Formula  System  Theory  Remark  Result
Sn_Ti at the (113) twin boundary in C54 TiSi2  one impurity atom per 0.72 nm², a being the shortest cell edge and c the longest  RPBE  not checked against measurements; the solute relaxes over 1 Å off that site  minimum segregation energy over all sites, relative to a substitutional site in bulk TiSi2 (negative if bound) -1.88 eV
Ru_Si at the coincidence-site interface between C54 TiSi2(001) and bilayer graphene  substituting for Si 2.0 Å from the interface plane, one solute atom per 0.59 nm², matched at 1:4 surface cells, rotated by 0.1°, graphene strained by -2.8% and -3.4%, with a the shortest axis and c the longest  r²SCAN+rVV10  not checked against measurements; an idealized interface, with no sites tried inside the graphene  E_seg vs. substitutional solute in bulk TiSi2 (E_seg < 0: segregation favored) -2.60 eV